Calculated properties

amorphous InGaZnO4, Zn atom (bonded to 4 O; 3.98 Å from the defect) at interstitial H (charge -1; as H on metal; nearest metals Ga at 1.7 Å, Zn at 1.7 Å, Zn at 2.8 Å, Ga at 3.1 Å and Zn at 3.2 Å) | r2SCAN (remark: not checked against measurements; a learned potential made the glass; usually not the lowest form at this charge; without the cell's charged background, about 0.2 eV higher per unit of positive charge; with the core hole its sign may differ) | initial-state zinc 1s core-electron binding energy minus its mean value in the film without defects: -0.40 eV | Zn 1s binding energy shift without final-state effects, relative to the same atom in the absence of the defect: 0.12 eV